Task: estimate the PBEsol ΔSCF on r2SCAN+rVV10 geometries result for an F atom (in C2H6FSi; bonded to Si, and to Al of the surface) of reacted SiMe3F (split into C2H6FSi (on Al and O) and CH3 (on Al)) on pristine (0001) facet of α-phase Al2O3 (surface coverage 0.73 nm⁻²) (remark: not checked against measurements; other products may be lower).
Answer: core-level F 1s binding-energy shift (relative to F bonded to Si in gaseous SiMe3F) 0.84 eV

Task: estimate the r2SCAN ΔSCF on r2SCAN+rVV10 geometries result for an F atom (bonded to Si of the surface) of reacted BF3 (split into BF2 (on Co) and F (on Si)) on Si-terminated bare CoSi2(111) surface (outermost trilayer Si-Co-Si) (surface coverage 0.91 nm⁻²) (remark: not checked against measurements; other products may be lower).
Answer: ΔEB(F 1s) relative to B-bonded F in BF3 gas with the surface's pre-adsorption work function added -5.01 eV, initial-state F 1s chemical shift referenced to B-bonded F in the free BF3 molecule, after adding the surface's pre-adsorption work function -0.99 eV and electronic relaxation part of the work-function-corrected fluorine 1s XPS shift vs. F attached to B in BF3 vapour (Φ of the adsorbate-free surface added) -4.02 eV

Task: estimate the r2SCAN ΔSCF on r2SCAN+rVV10 geometries result for an F atom (bonded to C; F-C 1.38 Å; one of 3 alike) of intact adsorbed hexafluoroacetylacetone (enol) on Mo(110) (clean surface) (surface coverage 0.89 nm⁻²) (remark: not checked against measurements).
Answer: core-level F 1s binding-energy shift (relative to F bonded to C in gaseous Hhfac, 1.34 Å from its heavy neighbour, after adding the adsorbate-free surface's work function) -2.29 eV, initial-state part of the F 1s shift (relative to F bonded to C in gaseous Hhfac, 1.34 Å from its heavy neighbour, after adding the adsorbate-free surface's work function) 0.33 eV and final-state (screening) part of the F 1s shift (relative to F bonded to C in gaseous Hhfac, 1.34 Å from its heavy neighbour, after adding the adsorbate-free surface's work function) -2.62 eV

Q: What does r2SCAN ΔSCF on r2SCAN+rVV10 geometries give for an F atom (in C4F5; bonded to C; F-C 1.30 Å; one of 2 alike) of reacted hexafluorobutadiene (split into C4F5 (on Hf and O) and F (on Hf)) on clean monoclinic HfO2(-111) slab (surface coverage 0.76 nm⁻²) (remark: not checked against measurements; other products may be lower)?
A: The F 1s BE relative to that of F bound to C in C4F6 vapor (1.31 Å from the adjacent heavy atom) is -1.09 eV, the initial-state part of the F 1s shift (relative to F bonded to C in gaseous C4F6, 1.31 Å from its heavy neighbour) is -0.09 eV and the final-state (screening) part of the F 1s shift (relative to F bonded to C in gaseous C4F6, 1.31 Å from its heavy neighbour) is -1.00 eV.

Q: What does PBEsol ΔSCF on r2SCAN+rVV10 geometries give for an F atom (in F5W; bonded to W; one of 5 alike) of reacted WF6 (split into F5W (on O) and F (on Si)) on dehydrated amorphous SiO2 surface exposing strained silicon atoms and bearing 1.4 free OH groups per square nanometer (surface coverage 0.69 nm⁻²) (remark: not checked against measurements; one small patch, and a learned potential made the glass; the surface is metastable, as it has a lower form; other products may be lower; less sure, as electrons probably drifted into a level that the hole pulls down)?
A: The EB(F 1s) − EB(F 1s, F bonded to W in WF6 gas) is -1.39 eV.

Task: estimate the PBEsol ΔSCF on r2SCAN+rVV10 geometries result for an F atom (in F3Si; bonded to Si, and to Al of the surface) of reacted SiF4 (split into F3Si (on Al and N) and F (on Al)) on bare AlN(10-10) (coverage 1.08 per nm²) (remark: not checked against measurements; other products may be lower).
Answer: EB(F 1s) − EB(F 1s, F bonded to Si in SiF4 gas) -1.68 eV

Q: What does r2SCAN ΔSCF on r2SCAN+rVV10 geometries give for an F atom (bonded to Ge of the surface) of reacted NF3 (split into F2N (on Ge) and F (on Ge)) on bare Ge(100) slab with p(2×2) dimer buckling (surface coverage 0.78 nm⁻²) (remark: not checked against measurements; other products may be lower)?
A: The EB(F 1s) − EB(F 1s, F bonded to N in NF3 gas) is -5.90 eV, the initial-state component of the F 1s binding energy shift with respect to F bound to N in gaseous NF3 is -3.18 eV and the F 1s final-state shift (screening part only) vs. N-bonded F in NF3(g) is -2.72 eV.

Task: estimate the r2SCAN ΔSCF on r2SCAN+rVV10 geometries result for an F atom (bonded to Mo, and to Ru of the surface; F-Mo 1.98 Å, F-surface Ru 2.15 Å; one of 3 alike) of intact adsorbed MoF6 on Ru(0001) (clean surface) (surface coverage 0.99 nm⁻²) (remark: not checked against measurements; at best metastable, as a reacted form is lower).
Answer: ΔEB(F 1s) relative to Mo-bonded F in MoF6 gas with the surface's pre-adsorption work function added -4.14 eV, initial-state F 1s chemical shift referenced to Mo-bonded F in the free MoF6 molecule, after adding the surface's pre-adsorption work function -1.26 eV and electronic relaxation part of the work-function-corrected fluorine 1s XPS shift vs. F attached to Mo in MoF6 vapour (Φ of the adsorbate-free surface added) -2.88 eV

Task: estimate the RPBE ΔSCF on r2SCAN+rVV10 geometries result for an F atom (bonded to Ta of the surface; F-surface Ta 1.91 Å; one of 3 alike) of reacted hexafluorobutadiene (split into C4F2 (on N and Ta) and 4 × F (on Ta)) on adsorbate-free cubic-phase TaN(100) with structural distortion (surface coverage 0.65 nm⁻²) (remark: not checked against measurements; the thin slab distorts; the surface is metastable, as it has a lower form; the slab is probably too thin, so it may be 0.4 eV off; other products may be lower).
Answer: F 1s binding energy shift relative to F bonded to C in gas-phase C4F6 (1.31 Å from its heavy neighbor), with the adsorbate-free surface's work function added -7.26 eV

Q: What does RPBE ΔSCF on r2SCAN+rVV10 geometries give for an F atom (bonded to S, and to Rh of the surface; one of 2 alike) of intact adsorbed SF4 on Rh(111) (clean surface) (surface coverage 1.01 nm⁻²) (remark: not checked against measurements)?
A: The F 1s binding energy shift relative to F bonded to S in gas-phase SF4 (1.66 Å from its heavy neighbor), with the adsorbate-free surface's work function added is -3.79 eV.

Task: estimate the r2SCAN ΔSCF result for a pair made of F substituting for O and In substituting for Sn in rutile SnO2 (space group P4_2/mnm, no. 136) (charge 0, atom: F with 2 Sn at 2.15 to 2.16 Å, 1 In at 2.29 Å and 1 O at 2.67 Å, part of the defect) (remark: such values missed their lab check, which had only other elements).
Answer: F 1s core-level binding energy shift relative to substitutional F on the O site in charge state +1 -0.57 eV, initial-state F 1s binding-energy shift with respect to the F_O defect with charge +1 -0.64 eV and F 1s XPS shift due to final-state effects (referenced to fluorine substituting for oxygen in the +1 charge state) 0.07 eV

Task: estimate the RPBE ΔSCF on r2SCAN+rVV10 geometries result for an F atom (in BF2; bonded to B; one of 2 alike) of reacted BF3 (split into BF2 (on Si) and F (on Si)) on clean NiSi(010) surface (indexed in Pnma with b as the shortest axis) (surface coverage 0.89 nm⁻²) (remark: not checked against measurements; the thin slab distorts; the surface is metastable, as it has a lower form; other products may be lower).
Answer: ΔEB(F 1s) relative to B-bonded F in BF3 gas with the surface's pre-adsorption work function added -3.77 eV

Q: What does HSE06 ΔSCF on r2SCAN+rVV10 geometries give for an F atom (in HF, which has no bond to the surface; bonded to H; accepting an H bond from O, donating an H bond to O) of reacted F2 (split into F (on Si) and HF (with H from the slab, with no bond to the surface)) on 4H-SiC(0001) with a monolayer of OH (one on each top Si site) (surface coverage 1.02 nm⁻²) (remark: not checked against measurements; an idealized termination; other products may be lower)?
A: The F 1s binding energy shift relative to F bonded to F in gas-phase F2 is -6.18 eV.

Task: estimate the PBEsol ΔSCF on r2SCAN+rVV10 geometries result for an F atom (bonded to Al and Ru of the surface) of reacted MoF6 (split into F5Mo (on Al and Ru) and F (on Al and Ru)) on bare RuAl(110) surface (surface coverage 1.00 nm⁻²) (remark: not checked against measurements; other products may be lower).
Answer: ΔEB(F 1s) relative to Mo-bonded F in MoF6 gas with the surface's pre-adsorption work function added -4.02 eV

Task: estimate the HSE06 ΔSCF on r2SCAN+rVV10 geometries result for an F atom (in F4Hf; bonded to Hf, and to Si of the surface) of reacted HfF4 (turned into ClF4Hf (with Cl from the slab, on Si)) on Cl/Si(100)-(2×1) (1 ML, one Cl per dimer atom) (surface coverage 0.85 nm⁻²) (remark: not checked against measurements; other products may be lower).
Answer: EB(F 1s) − EB(F 1s, F bonded to Hf in HfF4 gas) -0.67 eV

Q: What does PBEsol ΔSCF on r2SCAN+rVV10 geometries give for an F atom (bonded to Zn of the surface) of intact adsorbed ClF3 on bare amorphous InGaZnO4 (coverage 0.86 per nm²) (remark: not checked against measurements; one small patch, and a learned potential made the glass; partly dissociated, with a bond stretched by over 18%; at best metastable, as a reacted form is lower)?
A: The F 1s BE relative to that of F bound to Cl in ClF3 vapor (1.71 Å from the adjacent heavy atom) is -2.68 eV.